Relaxed structures from a DFT study of interstitial Zn at the As core of the 90° Shockley partial in AlAs (F-43m)

They can include metastable forms and reference structures, such as a clean host or a free molecule. Learned potentials proposed many of the starting structures, and made any amorphous part.

The defect in the dipole's cell (Al288As288Zn, charge -1, net moment 1 μB), relaxed in r2SCAN:
577
Lattice="19.6482 -19.728 0.0167 22.0094 19.728 -0.0284 0 0 16.0645" pbc="T T T"
As 20.431 -16.853 0.028
Al 22.731 -16.016 0.027
As 15.671 -13.558 0.017
As 22.627 -13.555 0.019
Al 17.999 -12.738 0.018
Al 24.918 -12.69 0.008
As 10.984 -10.259 0.019
As 17.977 -10.274 0.016
As 24.895 -10.242 0.007
Al 20.301 -9.45 0.013
Al 13.325 -9.439 0.008
As 20.346 -6.988 0.014
As 27.23 -6.99 0.005
Al 15.721 -6.155 0.009
Al 22.667 -6.155 0.01
Al 29.542 -6.206 0.017
Al 8.622 -6.122 0.021
As 8.536 -3.666 0.025
As 15.855 -3.697 0.005
As 22.803 -3.692 0.009
As 29.599 -3.745 0.009
Al 3.855 -2.862 0.014
Al 18.214 -2.873 0.013
Al 25.131 -2.858 0
As 18.574 -0.429 0.007
Al 1.194 0.427 0.016
Al 7.954 0.411 0.042
Al 20.892 0.422 0.005
As 21.175 2.875 0.002
As 35.452 2.861 0.012
Al 23.502 3.715 -0.003
Al 30.606 3.665 0.01
Al 37.784 3.71 -0.013
Al 16.676 3.764 0.004
As 30.63 6.143 -0.001
As 16.745 6.205 0.003
As 23.623 6.174 -0.001
Al 19.041 7.006 0.001
Al 25.95 6.998 -0.002
Al 32.971 6.983 -0.015
As 12.15 9.444 -0.006
As 19.068 9.457 -0.001
As 25.998 9.46 -0.002
Al 14.463 10.212 0.003
Al 21.374 10.268 -0.01
Al 28.324 10.291 0
As 14.449 12.651 0.02
As 28.309 12.754 -0.007
Al 16.734 13.487 -0.019
Al 23.654 13.563 -0.011
As 23.56 16.021 -0.024
Al 31.926 -3.052 0.122
As 3.512 -0.412 0.08
Al 13.969 0.622 0.263
As 32.448 -0.643 0.484
Al 11.651 0.616 1.374
As 34.661 -0.612 1.661
As 12.266 -3.581 1.867
Al 39.434 0.452 1.885
As 10.96 2.94 1.93
As 20.108 15.95 1.943
As 16.947 -16.865 2.026
Al 19.275 -16.025 2.04
As 19.156 -13.57 2.029
As 26.064 -13.511 1.999
Al 14.456 -12.792 2.03
Al 21.473 -12.738 2.026
As 14.471 -10.303 2.025
As 21.448 -10.279 2.021
As 28.336 -10.254 2.004
Al 16.805 -9.465 2.027
Al 30.647 -9.488 2.017
Al 9.825 -9.4 2.034
Al 23.757 -9.438 2.02
As 16.858 -6.992 2.03
As 23.798 -6.981 2.017
As 30.641 -7.05 2.027
As 9.848 -6.907 2.027
Al 19.196 -6.167 2.024
Al 26.109 -6.159 2.013
Al 12.198 -6.067 1.96
As 5.058 -3.668 2.034
As 19.338 -3.703 2.029
As 26.221 -3.699 2.013
Al 35.175 -3.034 1.974
Al 21.681 -2.86 2.017
Al 28.534 -2.891 2.021
Al 14.705 -2.821 1.994
As 22.029 -0.41 2.004
As 28.805 -0.431 1.971
Al 17.533 0.409 2.039
Al 24.39 0.426 1.968
As 4.231 2.875 2.011
As 17.754 2.871 2.01
As 24.667 2.881 1.991
Al 34.109 3.613 1.99
Al 20.054 3.708 2.013
Al 27.024 3.692 1.986
Al 6.491 3.768 1.972
Al 13.226 3.803 1.976
As 34.116 6.101 1.994
As 13.289 6.24 2.006
As 20.168 6.167 2.009
As 27.121 6.163 1.997
Al 8.712 7.032 1.965
Al 15.599 6.993 2.012
Al 22.479 6.997 2.009
Al 29.461 6.987 2.013
As 15.613 9.435 2.017
As 22.525 9.458 2.005
As 29.506 9.467 2.006
Al 17.909 10.252 2.008
Al 24.84 10.291 2.006
As 17.885 12.705 1.999
As 24.826 12.755 2.003
Al 20.19 13.505 1.982
Al 27.146 13.597 2.006
Al 22.376 16.839 1.975
As 22.086 19.302 1.964
Al 32.959 -6.342 2.068
As 32.949 -3.927 2.128
Al 7.381 -2.787 2.067
As 15.263 -0.424 2.07
Al 4.69 0.433 2.068
As 31.685 2.838 2.062
As 7.063 -0.336 2.187
Al 31.073 0.437 2.17
As 11.795 -0.389 3.682
Al 11.211 -2.762 3.935
Al 34.229 0.423 3.922
As 20.442 -16.861 4.038
Al 22.745 -16.019 4.038
As 15.605 -13.696 4.035
As 22.63 -13.56 4.03
Al 17.946 -12.807 4.034
Al 24.93 -12.72 4.022
As 10.981 -10.281 4.038
As 17.953 -10.33 4.028
As 24.9 -10.262 4.022
Al 20.28 -9.479 4.027
Al 13.308 -9.42 4.022
Al 27.205 -9.44 4.015
As 20.34 -7.012 4.025
As 27.226 -6.987 4.022
As 13.339 -6.926 4
Al 22.659 -6.162 4.023
Al 29.535 -6.196 4.033
Al 15.697 -6.135 4.033
Al 8.693 -6.009 4.038
As 15.802 -3.666 4.043
As 22.8 -3.701 4.021
As 29.594 -3.739 4.039
As 36.361 -3.732 4.011
As 8.73 -3.493 4.046
Al 3.823 -2.871 4.032
Al 18.183 -2.859 4.028
Al 25.123 -2.859 4.024
As 38.756 -0.57 3.969
As 3.489 -0.418 4.024
As 25.439 -0.407 4.012
Al 1.171 0.417 4.012
Al 14.088 0.393 4.043
Al 20.898 0.419 4.029
Al 27.767 0.438 4.022
As 35.216 2.726 4.011
As 14.315 2.867 3.969
As 21.191 2.874 4.014
As 28.146 2.881 4.023
As 7.563 3.023 4.006
Al 37.688 3.53 4.01
Al 16.612 3.69 4.01
Al 23.518 3.71 4.007
Al 9.863 3.799 3.959
As 16.715 6.15 4.018
As 9.857 6.245 3.964
As 23.638 6.174 4.01
As 30.605 6.151 4.04
Al 12.154 7.034 4.008
Al 19.018 6.975 4.016
Al 25.966 7.006 4.008
Al 32.956 6.955 4.02
As 19.054 9.433 4.015
As 12.155 9.472 4.012
As 26.021 9.478 4.009
Al 14.475 10.223 4.034
Al 21.361 10.26 4.014
Al 28.351 10.326 4.015
As 21.334 12.717 4.01
As 28.369 12.812 4.009
Al 16.749 13.522 4.009
Al 23.638 13.554 4.007
As 23.53 16.013 3.999
Al 19.05 16.715 3.999
Al 31.895 -2.96 4.103
As 18.561 -0.415 4.084
Al 30.522 3.68 4.083
As 14.472 12.658 4.059
As 31.992 -0.483 4.183
Al 8.07 0.628 4.278
Zn 36.69 -0.33 4.856
Al 10.383 0.616 5.392
As 10.978 2.952 5.944
As 16.943 -16.912 6.043
Al 19.264 -16.039 6.039
As 19.15 -13.581 6.041
As 26.061 -13.513 6.043
Al 14.446 -12.802 6.037
Al 21.469 -12.746 6.036
As 14.466 -10.313 6.02
As 21.442 -10.284 6.035
As 28.339 -10.258 6.018
Al 16.8 -9.477 6.031
Al 30.647 -9.476 6.032
Al 9.823 -9.406 6.045
Al 23.752 -9.44 6.026
As 16.859 -7.008 6.025
As 23.792 -6.982 6.031
As 30.643 -7.039 6.038
As 9.845 -6.913 6.043
Al 19.193 -6.178 6.029
Al 26.104 -6.157 6.03
Al 12.194 -6.07 6.027
As 5.032 -3.699 6.032
As 19.331 -3.717 6.024
As 26.216 -3.698 6.035
As 12.256 -3.581 6.027
Al 21.668 -2.873 6.024
Al 7.343 -2.806 6.036
As 22.001 -0.423 6.027
Al 24.312 0.438 6.011
As 4.217 2.879 6.037
As 17.731 2.863 6.022
As 24.643 2.888 6.025
Al 13.264 3.739 5.985
Al 20.046 3.692 6.019
Al 26.989 3.721 6.034
Al 6.488 3.766 6.038
As 34.111 6.08 6.033
As 13.287 6.192 6.002
As 20.164 6.155 6.022
As 27.108 6.183 6.028
Al 8.714 7.024 5.982
Al 15.591 6.981 6.027
Al 22.478 6.984 6.019
As 15.611 9.428 6.042
As 22.522 9.445 6.02
As 29.501 9.474 6.03
Al 17.909 10.252 6.021
Al 24.837 10.277 6.018
As 17.887 12.706 6.022
As 24.815 12.738 6.014
Al 20.192 13.511 6.038
Al 27.133 13.574 6.012
Al 22.392 16.833 6.031
Al 32.947 -6.276 6.07
As 32.929 -3.848 6.112
Al 35.191 -3.02 6.055
Al 28.527 -2.871 6.052
Al 14.665 -2.799 6.069
As 34.797 -0.594 6.138
As 6.779 -0.406 6.105
As 28.829 -0.419 6.056
Al 4.51 0.419 6.074
Al 17.364 0.415 6.078
Al 39.538 0.397 6.082
As 31.675 2.818 6.111
Al 34.091 3.584 6.062
Al 29.449 6.997 6.05
As 20.114 15.958 6.058
As 22.196 19.301 6.062
As 14.981 -0.35 6.192
Al 31.181 0.384 6.301
As 10.239 -0.403 7.683
Al 10.851 -2.785 7.941
As 15.659 -13.584 8.045
As 22.627 -13.558 8.045
Al 17.985 -12.75 8.05
Al 24.916 -12.693 8.036
As 17.967 -10.286 8.044
As 24.891 -10.246 8.036
Al 13.314 -9.453 8.032
Al 20.291 -9.459 8.043
Al 27.201 -9.447 8.026
As 13.367 -6.975 8.01
As 20.334 -6.997 8.043
As 27.218 -6.999 8.034
Al 15.715 -6.163 8.035
Al 22.653 -6.162 8.039
Al 29.527 -6.217 8.046
As 29.583 -3.773 8.048
As 15.849 -3.704 8.032
As 22.774 -3.703 8.039
Al 18.207 -2.879 8.037
Al 25.092 -2.861 8.032
As 18.564 -0.435 8.03
As 25.368 -0.406 8.034
As 38.311 -0.443 8.02
Al 20.878 0.42 8.023
Al 27.682 0.441 8.01
As 35.431 2.817 8.018
As 7.627 2.886 8.018
As 21.174 2.872 8.033
As 14.396 3.021 8.019
Al 23.501 3.711 8.036
Al 37.761 3.68 8.023
Al 9.88 3.78 7.959
Al 16.68 3.76 8.033
As 9.851 6.225 7.985
As 16.749 6.202 8.036
As 23.623 6.171 8.035
Al 12.157 7.001 8.009
Al 19.044 7.005 8.031
Al 25.949 6.997 8.041
Al 32.952 6.952 8.044
As 12.153 9.442 8.013
As 19.069 9.457 8.031
As 25.996 9.46 8.034
Al 14.456 10.238 8.046
Al 21.376 10.265 8.035
Al 28.324 10.286 8.042
As 21.354 12.717 8.043
As 28.308 12.751 8.029
Al 16.733 13.489 8.039
Al 23.656 13.557 8.031
As 23.565 16.013 8.036
Al 18.916 16.819 8.034
As 20.433 -16.857 8.056
Al 22.731 -16.018 8.055
As 10.977 -10.281 8.056
Al 8.62 -6.123 8.053
As 36.312 -3.799 8.069
As 8.534 -3.666 8.057
Al 31.875 -2.975 8.149
Al 3.859 -2.865 8.061
As 3.533 -0.414 8.141
Al 1.223 0.429 8.119
Al 7.951 0.41 8.075
Al 35.961 0.387 8.062
As 28.128 2.878 8.05
Al 30.516 3.66 8.118
As 30.602 6.138 8.068
As 14.436 12.683 8.072
Al 13.973 0.62 8.29
As 32.185 -0.573 8.35
Al 11.653 0.614 9.403
As 12.267 -3.583 9.896
As 34.76 -0.514 9.949
As 26.064 -13.513 10.027
As 14.468 -10.296 10.049
As 21.446 -10.279 10.049
As 28.339 -10.261 10.029
Al 30.657 -9.501 10.037
Al 23.753 -9.445 10.048
As 30.655 -7.069 10.037
As 23.784 -6.99 10.046
Al 26.094 -6.177 10.04
Al 12.198 -6.069 9.987
As 26.181 -3.719 10.037
Al 21.656 -2.866 10.049
Al 28.486 -2.914 10.036
Al 14.706 -2.823 10.024
As 28.732 -0.454 9.997
Al 24.27 0.44 10.04
Al 39.388 0.42 10.034
As 4.23 2.875 10.044
As 10.961 2.939 9.961
As 17.753 2.866 10.042
Al 34.17 3.547 10.044
Al 20.053 3.703 10.046
Al 6.491 3.767 10.002
Al 13.227 3.802 10.006
As 34.129 6.059 10.034
As 13.289 6.24 10.036
As 20.168 6.163 10.041
Al 8.713 7.027 9.993
Al 15.598 6.994 10.041
Al 22.478 6.994 10.045
As 15.613 9.438 10.047
As 22.527 9.453 10.045
Al 17.912 10.251 10.043
Al 24.841 10.291 10.043
As 17.886 12.7 10.046
As 24.83 12.753 10.042
Al 20.176 13.54 10.037
Al 27.149 13.597 10.042
As 20.08 15.997 10.034
Al 22.363 16.844 10.03
As 22.055 19.3 10.04
As 16.968 -16.858 10.05
Al 19.28 -16.019 10.061
As 19.165 -13.562 10.055
Al 14.458 -12.783 10.056
Al 21.477 -12.737 10.053
Al 16.804 -9.46 10.054
Al 9.824 -9.402 10.066
As 16.852 -6.99 10.058
As 9.848 -6.909 10.057
Al 19.189 -6.168 10.053
Al 32.941 -6.246 10.109
As 5.065 -3.668 10.075
As 19.319 -3.706 10.06
Al 35.168 -2.914 10.055
Al 7.386 -2.787 10.102
As 15.263 -0.426 10.1
As 21.945 -0.412 10.058
Al 4.704 0.436 10.12
Al 17.534 0.404 10.07
As 31.724 2.759 10.113
As 24.642 2.886 10.052
Al 27 3.709 10.068
As 27.111 6.174 10.055
Al 29.459 6.978 10.082
As 29.506 9.461 10.053
As 32.911 -3.807 10.185
As 7.074 -0.335 10.227
Al 31.042 0.353 10.286
As 11.798 -0.39 11.713
Al 35.902 0.405 11.9
Al 27.188 -9.483 12.042
Al 13.312 -9.411 12.048
As 27.188 -7.045 12.047
As 13.34 -6.919 12.03
Al 29.504 -6.322 12.042
As 29.497 -3.906 12.02
Al 25.098 -2.872 12.045
Al 11.216 -2.763 11.967
As 25.366 -0.416 12.044
As 38.258 -0.423 12.015
Al 27.675 0.416 11.978
As 35.464 2.849 12.033
As 14.313 2.867 12.001
As 7.561 3.023 12.039
Al 16.611 3.686 12.04
Al 37.789 3.699 12.026
Al 9.862 3.797 11.99
As 16.715 6.146 12.046
As 9.854 6.243 11.996
Al 12.153 7.03 12.04
Al 19.018 6.971 12.048
Al 32.975 6.954 12.04
As 19.057 9.427 12.047
As 12.15 9.466 12.045
As 26.02 9.486 12.048
Al 21.358 10.265 12.046
Al 28.351 10.333 12.05
As 21.335 12.724 12.043
As 28.374 12.815 12.043
Al 16.732 13.518 12.048
Al 23.638 13.559 12.042
As 23.533 16.016 12.038
Al 18.916 16.847 12.028
As 20.441 -16.852 12.069
Al 22.742 -16.019 12.07
As 15.677 -13.567 12.059
As 22.626 -13.563 12.061
Al 18 -12.74 12.061
Al 24.925 -12.735 12.052
As 10.986 -10.28 12.065
As 17.978 -10.279 12.059
As 24.884 -10.283 12.052
Al 20.3 -9.455 12.058
As 20.342 -6.995 12.057
Al 22.658 -6.16 12.053
Al 15.698 -6.13 12.065
Al 8.698 -6.007 12.069
As 36.309 -3.759 12.053
As 15.799 -3.663 12.077
As 22.781 -3.702 12.053
As 8.736 -3.493 12.078
Al 3.824 -2.866 12.067
Al 18.179 -2.859 12.067
As 3.48 -0.414 12.065
As 18.54 -0.414 12.132
Al 1.157 0.423 12.059
Al 14.09 0.392 12.076
Al 20.867 0.423 12.092
As 28.184 2.848 12.067
As 21.177 2.876 12.058
Al 30.609 3.607 12.123
Al 23.501 3.718 12.055
As 30.633 6.101 12.09
As 23.632 6.179 12.051
Al 25.956 7.018 12.053
Al 14.465 10.227 12.056
As 14.455 12.664 12.072
Al 31.722 -3.032 12.197
Al 8.08 0.631 12.313
As 31.208 -0.614 12.665
Al 10.39 0.618 13.426
As 28.931 -0.599 13.818
As 34.905 -0.452 13.923
Al 28.488 -3.016 14.021
Al 35.156 -2.922 14.035
Al 39.371 0.422 14.023
As 10.979 2.955 13.978
Al 13.264 3.741 14.019
Al 27.005 3.715 14.042
As 13.285 6.195 14.037
As 34.187 6.164 14.049
Al 8.713 7.02 14.017
As 22.522 9.446 14.049
As 17.889 12.695 14.043
As 24.819 12.742 14.045
Al 20.177 13.546 14.046
Al 27.136 13.578 14.042
As 20.079 16.008 14.033
Al 22.364 16.855 14.043
As 22.068 19.315 14.048
As 16.961 -16.854 14.073
Al 19.279 -16.023 14.077
As 19.164 -13.563 14.073
As 26.059 -13.513 14.077
Al 14.504 -12.726 14.064
Al 21.477 -12.74 14.071
As 14.49 -10.256 14.056
As 21.444 -10.281 14.068
As 28.338 -10.263 14.053
Al 30.649 -9.485 14.072
Al 9.827 -9.4 14.07
Al 16.824 -9.444 14.066
Al 23.751 -9.45 14.059
As 16.87 -6.982 14.061
As 23.78 -6.996 14.062
As 30.647 -7.048 14.074
As 9.848 -6.909 14.074
Al 32.956 -6.289 14.094
Al 19.205 -6.163 14.066
Al 26.092 -6.198 14.058
Al 12.197 -6.068 14.061
As 32.934 -3.853 14.13
As 5.039 -3.696 14.06
As 19.339 -3.706 14.063
As 26.173 -3.746 14.055
As 12.258 -3.58 14.062
Al 21.676 -2.866 14.066
Al 7.349 -2.805 14.067
Al 14.666 -2.798 14.106
As 6.786 -0.405 14.135
As 22.01 -0.417 14.076
Al 4.519 0.423 14.1
Al 17.356 0.417 14.125
Al 24.323 0.443 14.06
As 31.938 2.831 14.137
As 4.215 2.882 14.07
As 17.724 2.865 14.059
As 24.653 2.892 14.058
Al 20.036 3.695 14.059
Al 34.273 3.697 14.054
Al 6.487 3.766 14.072
As 20.159 6.156 14.058
As 27.115 6.18 14.056
Al 15.59 6.978 14.053
Al 22.471 6.988 14.054
Al 29.458 6.996 14.064
As 15.612 9.423 14.059
As 29.506 9.474 14.056
Al 17.91 10.244 14.051
Al 24.835 10.283 14.052
As 14.975 -0.349 14.231
Al 32.644 0.442 14.323
As 10.242 -0.402 15.717
Al 35.958 0.435 15.925
As 13.372 -6.963 16.05
As 36.307 -3.79 16.026
Al 10.852 -2.784 15.976
As 25.543 -0.409 15.995
As 38.263 -0.448 16.029
Al 27.923 0.433 15.953
As 28.214 2.877 16.02
Al 9.88 3.781 15.993
As 9.849 6.226 16.022
Al 12.155 7.002 16.047
As 21.353 12.72 16.041
Al 18.914 16.815 16.036
Al 27.207 -9.442 16.061
As 7.627 2.886 16.051
As 14.394 3.022 16.054
